{"formula": "α-sodium tetrahydridoborate", "sg": "No. 216", "xc": "hybrid DFT (HSE06)", "theoretical direct band gap [eV]": 8.084}
{"formula": "tetragonal Zr₃AgZn₂", "sg": "No. 123", "case": "under biaxial strain of +1.6% in the (001) plane", "xc": "r²SCAN+rVV10", "electronic density of states near the Fermi level (within about 0.2 eV) [states/eV per atom]": 0.676, "ΔE vs. the undeformed cell [meV per atom]": 2.582, "mean in-plane stress (negative in compression) [GPa]": 1.226}